Computed values

Within PBEsol, the (010) surface of RuCoCu₂Al₅ (Imm2) (6.2 Å film) is found to have a surface formation energy of 1.30 J/m2. Within r2SCAN, the (010) surface of PtAgO₂ (C2/m) (7.7 Å film) is found to have a surface formation energy of 1.85 J/m2. Within HSE06, the (010) surface of double perovskite Y₂CoMnO₆ (5.6 Å film) (remark: doubtful: it includes the strain energy of another functional's geometry) is found to have a surface formation energy of 1.32 J/m2. The (112̄0) surface of Ti₂Fe₃Sb₂ (R3m) (8.3 Å film) was studied in MACE-MPA-0 (machine-learned potential), where its surface formation energy equals 1.42 J/m2. Within r2SCAN, the (110) surface of InGaAs2 (I-42d) (6.2 Å film) is found to have a surface formation energy of 0.67 J/m2. The (112̄0) surface of ordered In₀.₅GaAl₀.₅O₃ (R3̄) (5.2 Å film) was studied in HSE06, where its surface formation energy equals 1.16 J/m2. Within r2SCAN, the (001) surface of ZrAgAl (Cmcm) (10.8 Å film) is found to have a surface formation energy of 1.52 J/m2. The (110) surface of CrPd₃Au (C2/c) (8.6 Å film) was studied in r2SCAN+rVV10 (remark: not the ground state; doubtful: it includes the strain energy of another functional's geometry), where its surface formation energy equals 1.86 J/m2. Within MS-PBEl, the (001) surface of PtBiSe (P2₁3) (9.7 Å film) (remark: doubtful: it includes the strain energy of another functional's geometry) is found to have a surface formation energy of 0.42 J/m2. Within PET-OMAD-S (machine-learned potential), the (101̄0) surface of Sc₃PdAl₃Si₂ (P6̄2m) (22.8 Å film) is found to have a surface formation energy of 1.53 J/m2. Within LDA, the (110) surface of Y2CuGa (P4/mmm) (12.1 Å film) (remark: doubtful: it includes the strain energy of another functional's geometry) is found to have a surface formation energy of 1.23 J/m2. Within PET-OMAD-S (machine-learned potential), the (100) surface of Ag3Te (I4/mmm) (10.7 Å film) is found to have a surface formation energy of 0.67 J/m2. The (110) surface of HfTiTaPd (P4mm) (9.1 Å film) was studied in MACE-MPA-0 (machine-learned potential), where its surface formation energy equals 1.72 J/m2. Within HSE06, the (010) surface of AgCdInS₃ (Cm) (8.1 Å film) is found to have a surface formation energy of 0.35 J/m2. The (110) surface of TaAu₂Cu (P4/mmm) (4.1 Å film) was studied in PET-OMat-S (machine-learned potential), where its surface formation energy equals 1.47 J/m2. The (0001) surface of Li₂ZnSi (P6₃/mmc) (12.2 Å film) was studied in MS-PBEl (remark: doubtful: it includes the strain energy of another functional's geometry), where its surface formation energy equals 0.38 J/m2. The (010) surface of CaYAgS₃ (P2₁/m) (7.8 Å film) was studied in LDA (remark: doubtful: it includes the strain energy of another functional's geometry), where its surface formation energy equals 0.90 J/m2. Within LDA, the (100) surface of HfPdCuSi2 (I-4m2) (5.6 Å film) (remark: doubtful: it includes the strain energy of another functional's geometry) is found to have a surface formation energy of 2.36 J/m2. Within PET-OMAD-S (machine-learned potential), the (112̄0) surface of ScZn₂ (P6/mmm) (10.7 Å film) is found to have a surface formation energy of 1.55 J/m2. The (110) surface of Co₂P₂O₇ (C2/m) (10.0 Å film) was studied in LDA+U (remark: doubtful: it includes the strain energy of another functional's geometry), where its surface formation energy equals 0.83 J/m2. Within r2SCAN, the (11-20) surface of AgGaTe2 (R3m) (11.1 Å film) is found to have a surface formation energy of 0.13 J/m2. The (110) surface of ordered RuGe₀.₅Sn₀.₅ (P4/mmm) (8.7 Å film) was studied in PBEsol, where its surface formation energy equals 1.37 J/m2. The (100) surface of AuInTe2 (P21) (20.5 Å film) was studied in PET-MAD-S 1.6+D3(BJ) (machine-learned potential), where its surface formation energy equals 0.24 J/m2. The (101̄0) surface of Ti₃Ir₂NiGa₃ (P6̄2m) (6.1 Å film) was studied in HSE06 (remark: doubtful: it includes the strain energy of another functional's geometry), where its surface formation energy equals 2.66 J/m2.